Calculated properties

With PET-MAD-S 1.6+D3(BJ) (machine-learned potential), we obtain for K2 Na2 Po1 Se1 (P4/nmm) a G<sub>VRH</sub> of 9.82 GPa, a Hill Young's modulus E<sub>H</sub> of 25.35 GPa, an elastic modulus C<sub>11</sub> of 38.11 GPa, an elastic modulus C<sub>12</sub> of 5.91 GPa, an elastic modulus C<sub>13</sub> of 15.94 GPa and an elastic modulus C<sub>33</sub> of 30.08 GPa.

With PBEsol, we obtain for Cd1 Mg1 Te2 (P-4m2) a G<sub>VRH</sub> of 12.85 GPa, a Hill Young's modulus E<sub>H</sub> of 34.75 GPa, an elastic modulus C<sub>11</sub> of 60.59 GPa, an elastic modulus C<sub>12</sub> of 23.81 GPa and an elastic modulus C<sub>13</sub> of 33.77 GPa.

Calculations on zinc-blende SrO (F-43m) with PBEsol yield a G<sub>VRH</sub> of 14.35 GPa, a Hill Young's modulus E<sub>H</sub> of 40.15 GPa, an energy relative to the rock-salt phase of 184.2 meV/atom, a shear sound speed (polycrystalline) of 1.890 km/s and a Debye characteristic temperature from elastic data of 229.3 K. As measured, SrO (Fm-3m) has a shear modulus of 60.7 GPa (240 K, Hill average of single-crystal elastic constants). As measured, SrO (cubic, Fm-3m) has a Young's modulus of 143 GPa (polycrystal, 293 K). As measured, SrO (phase not stated) has a transverse speed of sound of 3.548 km/s (160 K, Hill average of single-crystal elastic constants). As measured, SrO (rock salt, Fm-3m) has a Debye temperature of 438.5 K (296 K, from elastic constants, Hill average of single-crystal elastic constants, ultrasonic pulse).

With MACE-MPA-0 (machine-learned potential), we obtain for Al3 Ni1 Os2 U3 (P-62m) a G<sub>VRH</sub> of 54.99 GPa, a Hill Young's modulus E<sub>H</sub> of 145.0 GPa, an elastic modulus C<sub>11</sub> of 195.2 GPa, an elastic modulus C<sub>12</sub> of 77.51 GPa, an elastic modulus C<sub>13</sub> of 115.3 GPa and an elastic modulus C<sub>33</sub> of 203.7 GPa.

Calculations on bcc Li with MACE-MPA-0 (machine-learned potential) yield a G<sub>VRH</sub> of 8.56 GPa, a Hill Young's modulus E<sub>H</sub> of 22.01 GPa, an elastic modulus C<sub>11</sub> of 21.86 GPa, an elastic modulus C<sub>12</sub> of 14.66 GPa, an elastic modulus C<sub>44</sub> of 15.10 GPa and a Hill-averaged Poisson ratio of 0.285. Experimentally, it has a shear modulus of 4.23 GPa (bcc), a Young's modulus of 11.47 GPa, a C11 of 13.5 GPa (bcc, 298 K), a C12 of 11.44 GPa (bcc, single crystal, 298 K), a C44 of 8.8 GPa (300 K) and a Poisson's ratio of 0.359 (bcc).

Calculations on PbGe8Si3 (P3m1) with MACE-MPA-0 (machine-learned potential) yield a G<sub>VRH</sub> of 34.67 GPa, a Hill Young's modulus E<sub>H</sub> of 88.95 GPa, an elastic modulus C<sub>11</sub> of 116.1 GPa, an elastic modulus C<sub>12</sub> of 44.73 GPa, an elastic modulus C<sub>13</sub> of 39.03 GPa and an elastic modulus C<sub>33</sub> of 137.4 GPa.

With r2SCAN, we obtain for Co1 Cu1 H6 K2 (P-3m1) a G<sub>VRH</sub> of 17.18 GPa, a Hill Young's modulus E<sub>H</sub> of 43.47 GPa, an elastic modulus C<sub>11</sub> of 49.15 GPa, an elastic modulus C<sub>12</sub> of 15.45 GPa and an elastic modulus C<sub>13</sub> of 1.94 GPa.

Calculations on Al4 As5 Bi1 In2 (P3m1) with PBEsol yield a G<sub>VRH</sub> of 28.98 GPa, a Hill Young's modulus E<sub>H</sub> of 74.86 GPa, an elastic modulus C<sub>11</sub> of 101.0 GPa, an elastic modulus C<sub>12</sub> of 44.38 GPa, an elastic modulus C<sub>13</sub> of 31.82 GPa and an elastic modulus C<sub>33</sub> of 121.1 GPa.

Calculations on Co3 Ni1 Si4 Ta2 (P-4m2) with PET-OMat-S (machine-learned potential) yield a G<sub>VRH</sub> of 86.71 GPa, a Hill Young's modulus E<sub>H</sub> of 227.4 GPa, an elastic modulus C<sub>11</sub> of 285.7 GPa, an elastic modulus C<sub>12</sub> of 156.7 GPa, an elastic modulus C<sub>13</sub> of 150.8 GPa and an elastic modulus C<sub>33</sub> of 323.4 GPa.

With PET-MAD-S 1.6 (machine-learned potential), we obtain for Hg5 Se4 Te4 Zn3 (P3m1) (Cm ordering, 50% unlike pairs) a G<sub>VRH</sub> of 15.89 GPa, a Hill Young's modulus E<sub>H</sub> of 42.72 GPa, an energy relative to the Cm ordering with 58% unlike pairs of -6.172 meV/atom, a Hill-averaged Poisson ratio of 0.345, a longitudinal sound velocity v<sub>l</sub> (polycrystalline) of 3.086 km/s and a shear sound speed (polycrystalline) of 1.503 km/s.

Calculations on As2 Ga3 P1 (P-3m1) with PET-OMat-S (machine-learned potential) yield a G<sub>VRH</sub> of 23.35 GPa, a Hill Young's modulus E<sub>H</sub> of 63.41 GPa, an elastic modulus C<sub>11</sub> of 112.5 GPa, an elastic modulus C<sub>12</sub> of 56.28 GPa, an elastic modulus C<sub>13</sub> of 58.34 GPa and an elastic modulus C<sub>33</sub> of 99.20 GPa.

Calculations on Fe1 Mn2 Sn3 (Cmmm) with r2SCAN (remark: doubtful) yield a G<sub>VRH</sub> of 49.25 GPa, a Hill Young's modulus E<sub>H</sub> of 113.0 GPa, a Hill-averaged Poisson ratio of 0.147, a longitudinal sound velocity v<sub>l</sub> (polycrystalline) of 4.006 km/s, a shear sound speed (polycrystalline) of 2.578 km/s and a Debye characteristic temperature from elastic data of 313.1 K.

With PET-OMAD-S (machine-learned potential), we obtain for Be2SnPbP4 (I-4) a G<sub>VRH</sub> of 40.57 GPa, a Hill Young's modulus E<sub>H</sub> of 102.4 GPa, an elastic modulus C<sub>11</sub> of 108.4 GPa, an elastic modulus C<sub>12</sub> of 54.13 GPa, an elastic modulus C<sub>13</sub> of 52.68 GPa and an elastic modulus C<sub>33</sub> of 108.2 GPa.

Calculations on Au2 La1 O4 (I4<sub>1</sub>/a) with SevenNet-l3i5 (machine-learned potential) yield a G<sub>VRH</sub> of 34.66 GPa, a Hill Young's modulus E<sub>H</sub> of 95.39 GPa, an elastic modulus C<sub>11</sub> of 170.5 GPa, an elastic modulus C<sub>12</sub> of 93.97 GPa, an elastic modulus C<sub>13</sub> of 106.6 GPa and an elastic modulus C<sub>33</sub> of 210.0 GPa.

With SevenNet-l3i5 (machine-learned potential), we obtain for Ge2 Pt3 Si1 Ti3 (Imm2) a G<sub>VRH</sub> of 39.76 GPa, a Hill Young's modulus E<sub>H</sub> of 109.4 GPa, a Hill-averaged Poisson ratio of 0.376, a longitudinal sound velocity v<sub>l</sub> (polycrystalline) of 4.598 km/s, a shear sound speed (polycrystalline) of 2.051 km/s and a Debye characteristic temperature from elastic data of 264.8 K.

Calculations on Mo2 Ni2 W1 (I4mm) with PET-OMat-S (machine-learned potential) yield a G<sub>VRH</sub> of 89.21 GPa, a Hill Young's modulus E<sub>H</sub> of 237.7 GPa, an elastic modulus C<sub>11</sub> of 336.2 GPa, an elastic modulus C<sub>12</sub> of 224.1 GPa, an elastic modulus C<sub>13</sub> of 146.2 GPa and an elastic modulus C<sub>33</sub> of 417.1 GPa.